First-principles data

r2SCAN+rVV10 gives Ag₃Sn₂GeTe₆ (C2/m, no. 12) an average Bader volume per Ag atom of 20.2 Å3, an average Bader volume per Sn atom of 22.4 Å3, an average Bader volume per Ge atom of 19.7 Å3 and an average Bader volume per Te atom of 32.0 Å3. r2SCAN predicts that G-phase Ti₆Co₇Al₁₆ has a PDOS(E_F) of titanium 3d orbitals per eV per atom of Ti of 1.25, a PDOS(E_F) of cobalt 3d orbitals per eV per atom of Co of 0.86 and a PDOS(E_F) of aluminum 3p orbitals per eV per atom of Al of 0.20. r2SCAN predicts that NbNiCu (P6/mmm) has an EFG tensor eigenvalue V_zz for Nb of 7.98 ×10²¹ V/m², an asymmetry parameter of the electric field gradient at Nb of 0.00, a magnitude of e²qQ/h at the Nb site of 61.8 MHz, a highest pure quadrupole resonance frequency of niobium of 10.3 MHz, an EFG tensor eigenvalue V_zz for Ni of 3.07 ×10²¹ V/m² and an asymmetry parameter of the electric field gradient at Ni of 0.00. r2SCAN gives Y₂Fe₃Ir₂B₄ (Fmmm, no. 69) a plasma frequency ω_p of 1.38 eV, a root-mean-square Fermi velocity of 2.55 ×10⁵ m/s, a bulk resistivity × electron mean free path of 72.0 ×10⁻¹⁶ Ω m², a minimum plasma energy ħω_p of 1.07 eV, a highest plasma frequency ω_p in any direction of 1.74 eV and a ρλ product along the best axis of 52.6 ×10⁻¹⁶ Ω m². r2SCAN+U predicts that CoSb(PO4)2 (P-1) has a heat of formation of -2.04 eV atom⁻¹. r2SCAN gives Mg₂Ni₃Si (R3̄m, no. 166) an elastic stiffness constant C11 of 254 GPa, an elastic stiffness constant C12 of 70.3 GPa, an elastic stiffness constant C13 of 81.9 GPa, an elastic stiffness constant C33 of 287 GPa, an elastic stiffness constant C44 of 71.7 GPa and an elastic stiffness constant C14 of 12.7 GPa. r2SCAN gives Ti₂GaN (R3̄m, no. 166) a nearest-neighbour Ti–N distance of 2.08 angstrom and a nearest-neighbour Ti–Ga distance of 2.78 angstrom. r2SCAN predicts that Sc2IrPd3Ge4 (P-4m2) has a calculated E_g^SOC of 0.00 eV.